First-principles data

crystal & method & remark & result \\
\hline
a single Co adatom on monolayer 1T-HfSe2 & HSE06//r2SCAN+rVV10 & the same calculation in r2SCAN+rVV10 missed its lab check on barriers; the program warned about an electronic state; may depend on the cell and k-mesh; functionals disagree on its spin & Ed (hopping, easiest direction) 0.453 eV \\
single Si atom adsorbed on Rh(100) & GGA-PBEsol & the same calculation in r2SCAN+rVV10 missed its lab check on barriers & Ed (hopping, easiest direction) 1.362 eV; energy barrier for the exchange mechanism with a surface atom 1.099 eV \\
single Zn adatom on θ-TaN(0001) carrying a complete NH layer on the next N sites & r2SCAN+rVV10 & this method missed its lab check on barriers; the program warned about an electronic state; the slab's magnetism may be an artefact; an idealized termination & Ed (hopping, easiest direction) 0.024 eV \\
single W adatom on Mo(1 ML, pseudomorphic)/Ta(110) & RPBE & not checked against measurements; the added element's arrangement is assumed & Ed (hopping, easiest direction) 0.717 eV; energy barrier for the exchange mechanism with a surface atom 1.060 eV \\
Sb adatom on bare GaN(101̄0) & GGA-PBEsol & the same calculation in r2SCAN+rVV10 missed its lab check on barriers & Ed (hopping, easiest direction) 0.737 eV; adatom migration barrier for hopping in the second most favourable direction 1.593 eV \\
W adatom on bare TaC(100) & RPBE & the same calculation in r2SCAN+rVV10 missed its lab check on barriers & Ed (hopping, easiest direction) 0.437 eV \\
a single Au adatom on W(110) under 3% of biaxial compression & r2SCAN+rVV10 & not checked against measurements & Ed (hopping, easiest direction) 0.263 eV \\
Cu monomer on Al(111) with a quarter of the first-layer atoms replaced by Co & RPBE & not checked against measurements; the adatom is partly embedded, or the surface buckles under it; the clean slab's structure differs between functionals; the added element's arrangement is assumed & Ed (hopping, easiest direction) 1.376 eV; adatom migration barrier for hopping in the second most favourable direction 1.608 eV; energy barrier for the exchange mechanism with a surface atom 1.363 eV \\